First-principles data

Within r2SCAN, MnCo2AuN (P4/mmm) is found to have a D(E) averaged from about 0.2 eV below to about 0.2 eV above E_F of 0.484 states/eV per atom, a spin polarisation near the Fermi level of -56.49 % and a highest spin magnetic moment among all atomic sites of 3.378 μ_B.

D022 TaNi3 (I4/mmm) (+1.2% biaxial strain in the (100) plane) was studied in HSE06, where its D(E) averaged from about 0.2 eV below to about 0.2 eV above E_F equals 0.259 states/eV per atom, its average Fermi velocity equals 6.348 10⁵ m/s, its E_strained − E_unstrained equals 3.226 meV/atom and its mean in-plane stress (negative in compression) equals 3.436 GPa.

IrRu2 (I4/mmm) was studied in PBEsol, where its D(E) averaged from about 0.2 eV below to about 0.2 eV above E_F equals 0.938 states/eV per atom, its average Fermi velocity equals 5.853 10⁵ m/s, its ħω_p (directional average) equals 9.273 eV, its ω_p (basal plane) equals 9.575 eV, its free-carrier plasma energy in the c direction equals 8.636 eV and its direction-averaged ρλ equals 4.412 10⁻¹⁶ Ω m².

Within PBEsol, Hf3Sn (Pm-3m) (on the lattice of Ti3Sn) is found to have a D(E) averaged from about 0.2 eV below to about 0.2 eV above E_F of 0.952 states/eV per atom and an average Fermi velocity of 3.962 10⁵ m/s.

Within PBEsol, V7Cr (I4/mmm) (-1.5% biaxial strain in the (001) plane) is found to have a D(E) averaged from about 0.2 eV below to about 0.2 eV above E_F of 1.542 states/eV per atom, an E_strained − E_unstrained of 5.956 meV/atom and a mean in-plane stress (negative in compression) of -5.100 GPa.

MoCo2 (Immm) ((001) biaxial strain, ε = +3%) was studied in BLYP, where its D(E) averaged from about 0.2 eV below to about 0.2 eV above E_F equals 1.421 states/eV per atom, its average Fermi velocity equals 2.637 10⁵ m/s, its spin polarisation near the Fermi level equals -44.41 % and its highest spin magnetic moment among all atomic sites equals 0.750 μ_B.

InGaTe (P3m1) (+2% uniaxial strain along [0001]) was studied in PBEsol, where its D(E) averaged from about 0.2 eV below to about 0.2 eV above E_F equals 0.331 states/eV per atom, its average Fermi velocity equals 9.151 10⁵ m/s, its E_strained − E_unstrained equals 0.713 meV/atom and its uniaxial tensile stress (negative in compression) equals 0.555 GPa.

orthorhombic SrCuO2 (sheared by +1.2% between the [010] and [001] axes) was studied in BLYP, where its D(E) averaged from about 0.2 eV below to about 0.2 eV above E_F equals 0.174 states/eV per atom.

ordered Ta0.25Nb0.75Mo (Pmmm) (uniaxial strain ∥ [010]: +0.8%) was studied in HISS, where its D(E) averaged from about 0.2 eV below to about 0.2 eV above E_F equals 0.557 states/eV per atom, its E_strained − E_unstrained equals 0.204 meV/atom and its uniaxial tensile stress (negative in compression) equals 0.659 GPa.

Within AM05, ordered MoAs0.5P0.5 (Pmc21) is found to have a D(E) averaged from about 0.2 eV below to about 0.2 eV above E_F of 0.544 states/eV per atom.

Within AM05, body-centered cubic vanadium (uniaxial strain ∥ [111]: -0.75%) (remark: doubtful: the average over energy may be far from the value at the Fermi level itself, and can even change the other way) is found to have a D(E) averaged from about 0.2 eV below to about 0.2 eV above E_F of 1.733 states/eV per atom.

Within HLE17, TiTaAgAl5 (P4/mmm) is found to have a D(E) averaged from about 0.2 eV below to about 0.2 eV above E_F of 0.754 states/eV per atom.

Within r2SCAN, Zr3Au2Cd (P4/mmm) (using the Zr3Au2In cell parameters) is found to have a D(E) averaged from about 0.2 eV below to about 0.2 eV above E_F of 1.091 states/eV per atom, a ħω_p (directional average) of 5.684 eV, an ω_p (basal plane) of 5.949 eV, a free-carrier plasma energy in the c direction of 5.113 eV, a direction-averaged ρλ of 7.951 10⁻¹⁶ Ω m² and an ab-plane ρ × λ of 6.919 10⁻¹⁶ Ω m².

Within PBEsol, TiTaRuAl (Pmmm) is found to have a D(E) averaged from about 0.2 eV below to about 0.2 eV above E_F of 0.831 states/eV per atom, an average Fermi velocity of 3.817 10⁵ m/s, a ħω_p (directional average) of 5.028 eV and a direction-averaged ρλ of 9.221 10⁻¹⁶ Ω m².

NiAlGe (F-43m) (+0.8% uniaxial strain along [110]) was studied in r2SCAN, where its D(E) averaged from about 0.2 eV below to about 0.2 eV above E_F equals 0.331 states/eV per atom, its average Fermi velocity equals 9.143 10⁵ m/s, its E_strained − E_unstrained equals 0.547 meV/atom and its uniaxial tensile stress (negative in compression) equals 1.386 GPa.

Within PBEsol, CaRhSi (P4/nmm) is found to have a D(E) averaged from about 0.2 eV below to about 0.2 eV above E_F of 0.476 states/eV per atom, an arithmetic mean of the Voigt and Reuss shear moduli of 51.86 GPa, a Hill-averaged Young's modulus of 127.1 GPa, an elastic stiffness constant C11 of 178.6 GPa, an elastic stiffness constant C12 of 71.70 GPa and an elastic stiffness constant C13 of 46.21 GPa.